| Formula | Symmetry | Case | Functional | Result |
|---|---|---|---|---|
| FeN2 | Pnnm | on the lattice of RuN2 | PBEsol+DMFT | largest screened d-shell local moment in the paramagnetic phase 2.378 μB; max. instantaneous d moment 2.754 μB |
| ZrMo₂Si₆ | C222, No. 21 | - | PBEsol+DMFT | largest screened d-shell local moment in the paramagnetic phase 0.077 μB; max. instantaneous d moment 1.711 μB; quasiparticle mass renormalisation 1.052 |
| YNbSi | P4/nmm, No. 129 | - | PBEsol+DMFT | largest screened d-shell local moment in the paramagnetic phase 0.117 μB; max. instantaneous d moment 1.728 μB; quasiparticle mass renormalisation 1.033 |
| Mn₂CrSn | F-43m, No. 216 | - | PBEsol+DMFT | largest screened d-shell local moment in the paramagnetic phase 3.950 μB; max. instantaneous d moment 4.102 μB |
| osbornite (titanium nitride) | - | - | PBEsol+DMFT | largest screened d-shell local moment in the paramagnetic phase 0.076 μB; max. instantaneous d moment 1.427 μB; quasiparticle mass renormalisation 1.180 |
| In₂MnZnF₆ | Fm-3m, No. 225 | +2% equibiaxial strain in (110) | PBEsol+DMFT | largest screened d-shell local moment in the paramagnetic phase 4.916 μB; max. instantaneous d moment 4.924 μB |
| Ti₄GeC₂S | P-6m2, No. 187 | cell parameters taken from Hf₄GeC₂S | PBEsol+DMFT | largest screened d-shell local moment in the paramagnetic phase 0.088 μB; max. instantaneous d moment 1.564 μB; quasiparticle mass renormalisation 1.142 |
| V₇Rh | Im-3m, No. 229 | - | PBEsol+DMFT | largest screened d-shell local moment in the paramagnetic phase 0.260 μB; max. instantaneous d moment 1.904 μB; quasiparticle mass renormalisation 1.313 |